DFT results

* VZr₂Hf₃N₆ (space group P4mm), Va_Hf⁰ (site 3 of 3), supercell size: 48 atoms, reference: pure elements: MS0 (remark: not the ground state; doubtful: it includes the strain energy of another functional's geometry) E_form 3.68 eV
* Al₂GaPdLa, film with its surfaces parallel to the (100) planes, approximately 9 Å in thickness, {100}-oriented with respect to the parent tetragonal axes: PBEsol+DMFT computed energy gap 0.00 eV
* Sr2MoWO6 (space group C2/m): DFT-LDA density of states within about 0.4 eV of the Fermi energy 0.345 states/eV per atom
* Zn₅FeSc₆(001) surface (space group Immm), d_slab = 20.6 Å: DFT (PBEsol) density of states within about 0.2 eV of the Fermi energy 0.763 states/eV per atom